Simulation summary

Compound, Space group, System, Functional, Work function [eV], observed
vanadium disilicide(111) surface, "Ccce, orthorhombic", -, r2SCAN, 4.42, VSi2 (P6222): work function = 3.2 eV (298 K)
tetrairon mononitride(100) surface, "I4/mmm, tetragonal", -, r2SCAN, 4.49, -
ScTi3C4(211) surface, "Pm-3m, cubic", -, r2SCAN, 2.52, -
HfZn2Al, P4/mmm, (101) surface, PBEsol, 4.10, -
CuPN2(102) surface, "I-42d, tetragonal", -, r2SCAN, 5.50, -
HoCoSi(201) surface, "Pnma, orthorhombic", treated as non-magnetic, PBEsol, 3.68, -
CuGe2(211) surface, "Fm-3m, cubic", -, r2SCAN, 4.54, -
BaCo2Al9(11-20) surface, "P6/mmm, hexagonal", treated as non-magnetic, r2SCAN, 4.00, -
alpha-WB, I41/amd, (001) surface, r2SCAN, 4.56, -
Y5Zr6NbN12, P4/mmm, (112) surface, PBEsol, 2.18, -
WPtP(112) surface, "Pnma, orthorhombic", -, PBEsol, 5.03, -
Y2HfN3, C2/m, (10-1) surface, r2SCAN, 1.56, -
Ir3Si2, R-3c, (11-20) surface, r2SCAN, 5.00, -
ZrTa2B6, P6/mmm, (10-12) surface, r2SCAN, 4.12, -
ReRuOs(110) surface, "Cmcm, orthorhombic", -, r2SCAN, 4.80, -
PaTe5, Cmcm, (010) surface, r2SCAN+rVV10, 4.60, -
Li2Ti3Pd2AuIn2Al(112) surface, "I-4m2, tetragonal", -, r2SCAN, 3.23, -
AcMgSb2(100) surface, "Pbcm, orthorhombic", -, r2SCAN+rVV10, 4.24, -
Rb2In2Sb2I(105) surface, "I4/mmm, tetragonal", -, PBEsol, 3.36, -
ZnTi3N2(10-10) surface, "P63/mmc, hexagonal", -, r2SCAN, 3.34, -
Sr3La3Bi2Se4(01-14) surface, "P-3m1, trigonal", -, r2SCAN+rVV10, 2.68, -
Gd2MnIrB4(10-1) surface, "P21/m, monoclinic", -, r2SCAN+rVV10, 2.84, -
MnNiAs(101) surface, "Pnma, orthorhombic", -, r2SCAN, 4.08, -
Th3Sn2S3, I4/mmm, (110) surface, r2SCAN+rVV10, 3.28, -
YGe2Si(041) surface, "Cmcm, orthorhombic", -, r2SCAN+rVV10, 4.36, -
TiNb2(610) surface, "P21/m, monoclinic", -, r2SCAN+rVV10, 4.59, -
Ni2Be2Si(11-20) surface, "P3m1, trigonal", treated as non-magnetic, r2SCAN, 4.94, -
Ta2Ni3Si, P63/mmc, (10-10) surface, r2SCAN, 4.45, -
Ca2YC6, Immm, (130) surface, r2SCAN, 2.71, -
YB6, Pm-3m, (111) surface, r2SCAN, 4.17, "YB6 (Pm-3m): work function = 2.2 eV (apparent (Richardson) work function, thermionic emission)"
DyAlB4(10-12) surface, "P6/mmm, hexagonal", -, r2SCAN, 3.76, -
molybdenum(411) surface, "Im-3m, cubic", -, r2SCAN, 3.80, Mo (Im-3m): work function = 4.6 eV (approximate value)